{"formula": "c-BN", "case": "under uniaxial strain of +3.6% in the [001] direction", "xc": "r2SCAN meta-GGA", "calculated energy band gap [eV]": 4.58, "measured": "unstrained BN (zincblende, F-43m): band gap 6.4 eV (300 K, indirect)"}
{"formula": "BaAgTeF", "sg": "P4/nmm", "xc": "DFT (PBEsol)", "calculated energy band gap [eV]": 1.57}